DFT results

When Rh2Ga2Ge (P-3m1) is calculated with hybrid DFT (HSE06), the mean density of states in a window of roughly ±0.2 eV centred on EF is 0.348 states/eV per atom.

When HfZn2Si (P4/mmm) is calculated with vdW-DF2, the mean density of states in a window of roughly ±0.2 eV centred on EF is 0.431 states/eV per atom, the average electron speed at the Fermi level is 6.385 10⁵ m/s, the intraband plasma frequency ωp (isotropic average) is 6.226 eV, the ωp (basal plane) is 6.361 eV, the Drude plasma frequency for light polarized along c is 5.949 eV and the product of resistivity and electron mean free path, averaged over directions is 10.09 10⁻¹⁶ Ω m².

When SrPb2Te3 (P-3m1) is calculated with DFT (PBEsol), the E_form is -0.81 eV atom⁻¹.

We ran MACE-MPA-0 (machine-learned potential) on KCa2TaO5 (Immm) and found that its E_form is -2.95 eV atom⁻¹.

When Ti6InSn (Pm-3) is calculated with PET-OMAD-S (machine-learned potential) (remark: without LO-TO splitting), the ω_max(Γ) is 274 cm⁻¹.

When YAlN2 (P3m1) is calculated with DFT (PBEsol), the hole eff. mass (directional harmonic avg.) is 1.868 m_0, the Voigt–Reuss–Hill shear modulus is 42.83 GPa, the aggregate Young's modulus Y (VRH) is 116.5 GPa, the elastic constant C11 is 201.1 GPa and the elastic constant C12 is 92.30 GPa.

When SrCa3Ge2O8 (Pm) is calculated with PBEsol+D3(BJ), the effective mass of electrons is 0.38 m_0.

When MoInO4 (I4_1md) is calculated with DFT (PBEsol), the bulk elastic modulus is 198 GPa.